DFT results

- Sc4AgZn3 (space group R-3m): r2SCAN meta-GGA G 45 GPa, modulus of elasticity in tension 114 GPa
- Mg2Ga5 (space group I4/mmm): r2SCAN meta-GGA G 36 GPa, modulus of elasticity in tension 91 GPa
- langbeinite-type Cs2Mg2W3O12: r2SCAN meta-GGA G 30 GPa, modulus of elasticity in tension 74 GPa
- Cu2MgSiSeS3 (space group Pmn2_1): r²SCAN+rVV10 G 28 GPa, modulus of elasticity in tension 76 GPa
- Pb3Zn3V2TeO14 (space group P321): r²SCAN+rVV10 G 28 GPa, modulus of elasticity in tension 75 GPa
- ScCo3B2 (space group P6/mmm): r2SCAN meta-GGA G 144 GPa, modulus of elasticity in tension 357 GPa
- CsNdCdTe3 (space group Cmcm): r2SCAN meta-GGA G 10.6 GPa, modulus of elasticity in tension 26.6 GPa
- Ba3Cr2O8 (space group R-3m): r2SCAN meta-GGA G 35 GPa, modulus of elasticity in tension 91 GPa
- Ca3Ag4 (space group R-3): DFT (PBEsol) G 17 GPa, modulus of elasticity in tension 45 GPa
- rock-salt LaSb (space group Fm-3m): r²SCAN+rVV10 G 34 GPa, modulus of elasticity in tension 84 GPa
- BeAs2 (space group I4_122): r²SCAN+rVV10 G 46 GPa, modulus of elasticity in tension 111 GPa
- Ti2O3 (space group C2/c): r²SCAN+U G 72 GPa, modulus of elasticity in tension 191 GPa [experiment: Ti2O3 (α-Al2O3 type, R-3c): shear modulus = 94.51 GPa (296 K, Hill average of single-crystal constants, ultrasonic pulse)]